Q: What does PET-OMat-S (machine-learned potential) give for Co2Fe2PtNi3 (I4mm)?
A: The formation energy is -0.07 eV atom⁻¹.